First-principles data

rVV10 predicts that CoNiCuSn (space group Pmmm) (remark: doubtful: it includes the strain energy of another functional's geometry) has a Ni₂CuSn–Co₂CuSn mixing energy (P4/mmm endmembers as reference) of -10.97 meV atom⁻¹.
rVV10 predicts that Co₃NiCu₂Sn₂ (space group Fmmm, orthorhombic) (remark: doubtful: it includes the strain energy of another functional's geometry) has a Ni₂CuSn–Co₂CuSn mixing energy (P4/mmm endmembers as reference) of -1.270 meV atom⁻¹.